A surface Al atom (bonded to 4 O, and to Cl of the adsorbate; 1.0 Å below the adsorbate-free surface's top heavy atom) beside intact adsorbed BCl3 on clean a-Al2O3 slab (0.90 nm⁻² coverage) was studied in r2SCAN ΔSCF on r2SCAN+rVV10 geometries (remark: its lab check passed, but had no case like this; one small patch, and a learned potential made the glass; its calibration, in a metal, may not carry over; at best metastable, as a reacted form is lower; a bond of the surface opens), where its Al 2p3/2 core ionization energy (relative to the vacuum level of the surface with no adsorbate, calibrated using one experimental peak) equals 80.94 eV.
An Al atom (in C2H6Al; bonded to 2 C, and to 3 Co of the surface) of the adsorbed product of the step AlHMe2 → AlMe2* + H* on bare (0001)-oriented cobalt surface (1.19 nm⁻² coverage) was studied in r2SCAN ΔSCF on r2SCAN+rVV10 geometries (remark: its lab check passed, but had no case like this; its calibration, in a metal, may not carry over; the product may have lower forms), where its Al 2p3/2 BE (vs. EF, one-point calibration to experiment) equals 72.31 eV.